First-principles data

According to DFT (r2SCAN), NiPt2 (I41/amd) has a magnitude of the spin contribution to the nickel magnetic moment in the presence of SOC of 0.95 Bohr magnetons and a net spin magnetisation including spin-orbit coupling of 1.43 μB per formula unit.
At the DFT (r2SCAN) level, Ag14AuGa (Amm2) shows a number of 4d electrons per silver atom in filled states of 9.9, a mean energy of the filled silver 4d states measured from the Fermi level of -4.82 eV, a number of 5d electrons per gold atom in filled states of 9.8, a mean energy of the filled gold 5d states measured from the Fermi level of -4.63 eV, a number of 4s electrons per gallium atom in filled states of 1.5 and a mean energy of the filled gallium 4s states measured from the Fermi level of -6.38 eV.
According to DFT (r2SCAN), Ti2CAs (R3m) has an enthalpy of formation of -0.95 eV atom⁻¹.
At the r²SCAN+rVV10 shifted to the HSE06 gap level, FrLuPo2 (R-3m) shows an ordinary refractive index at 589 nm of 3.23 and a real part of the refractive index for E ∥ c at 589 nm of 3.18.